Simulation summary

When substitutionally Al-doped Zn₂SnO₄ (P₄₁₂₂) (6.25% of Zn sites, 1.5×10²¹ cm⁻³) (periodic supercell, dopant charge state q = 0, site next to 6 O, undoped r2SCAN cell parameters, site point group 2, SOC not included) is calculated with HSE06 on r²SCAN geometries (remark: not checked against measurements), the energy of the lowest VBM-derived level in the doped crystal relative to the undoped VBM is -0.438 eV, the spectral weight of the lowest sublevel of the split valence band edge is 12 %, the doping-induced shift of the second-lowest sublevel of the split valence band edge is -0.048 eV, the spectral weight of the second-lowest sublevel of the split valence band edge is 48 %, the doping-induced energy shift of the 3rd-lowest sublevel of the split valence band edge is 0.040 eV and the share of spectral weight in the third-lowest sublevel of the split VBM is 26 %. We ran PBEsol on r²SCAN geometries on the oxygen recoil atom in InGaZnO₄ (layered, Ga/Zn-ordered structure, axes b < a < c, bonded to 3 In and 1 Zn, 182-atom cell at 0 K, kicked about 3° off [001], 60° from pointing at a bonded neighbour, on a line that passes 1.7 Å from the Zn atom 4.1 Å ahead, one trajectory after a recoil of 14.3 eV) (remark: not checked against measurements; may be off, as a trajectory didn't conserve energy well) and found that its trajectory's peak potential energy above that of the defect-free crystal is 10.45 eV. We ran r²SCAN+rVV10 on the reaction Si-H + HBr → Si-Br + H2 of one molecule with one Si-H bond in Si-rich a-SiN:H with 13 at.% H (Si₅₂N₅₆H₁₆ model) (at one 1.48 Å bond picked for a low transition state, with the attacked Si bonded to 1 H and 3 N, and the leaving H to 1 Si, with the molecule beside it, before it reacts) (remark: the glass is a bond-switching model) and found that its net atomic charge on the attacked Si (Bader) is 2.98 e, its QTAIM charge of the leaving H atom is -0.67 e, its atoms-in-molecules (AIM) net charge of the molecule's bromine is -0.27 e and its partial charge (Bader) on the transferred H is 0.20 e. We ran harmonic transition-state theory on optB88-vdW//rev-vdW-DF2 on H elimination from adsorbed SiH₂I₂ to adsorbed SiHI₂ on Si-terminated PtSi(011) (lattice axes b < a < c) carrying 6.3 I/nm² (cell cross-section 1.58 nm^2) (remark: the same calculation in rev-vdW-DF2 missed its lab check on clean surfaces' barriers; the surface itself rearranges) and found that its log10 of the forward rate constant in s⁻¹ at 200 °C is -8.5, its log10 of the forward rate constant in s⁻¹ at 300 °C is -4.8, its log10 of the forward rate constant in s⁻¹ at 400 °C is -2.2 and its base-10 logarithm of the per-site reverse rate constant in s⁻¹ at 300 °C and unit coverages is 3.2. When CH₃CH₂I* dissociation into CH₂CH₂I* + H* on the Rh(111) surface at an acac coverage of 1.9 nm⁻² (1.57 nm² cell, acac: acetylacetonate) is calculated with optB88-vdW//rev-vdW-DF2 (remark: not checked against measurements; an adsorbed state may be short-lived), the surface reaction energy ΔE, each adsorbate in its own cell is 0.45 eV. We ran DFT-r2SCAN on a Ga atom (bonded to 4 O; 3.40 Å from the defect) at an O vacancy holding one H (charge -1; as H on metal; the missing O was bonded to 3 Ga; nearest metals Ga at 2.0 Å, Ga at 2.0 Å, Ga at 2.6 Å, Ga at 2.7 Å and Ga at 3.0 Å) in amorphous-phase Ga₂O₃ (remark: such values missed their lab check; a learned potential made the glass; metals trap two of the electrons) and found that its quadrupole interaction constant C_Q of the ⁷¹Ga nucleus is 11.7 MHz and its EFG tensor asymmetry is 0.80. When substitutional Si on the Y site in cubic Y₂O₃ (6-fold O-coordinated Y site, mean distance 2.28 Å, total magnetic moment 1 μB for q = +2 and 0 μB for q = +1) is calculated with HISS, the mass-weighted displacement ΔQ between charge states +2 and +1 is 2.86 amu^½ Å and the largest atomic displacement between the +2 and +1 charge states is 0.16 angstrom. When Si₂H₆ adsorbed on the hydroxylated bixbyite In₂O₃ (111) surface (3.4 bridging OH nm⁻²) (non-dissociative adsorption, θ = 0.56 nm⁻²) is calculated with r²SCAN+rVV10 (remark: at best metastable, as a reacted form is lower in r2SCAN+rVV10; a bond of the surface opens), the adsorption-induced change in vacuum level, ΔE_vac is 0.25 eV.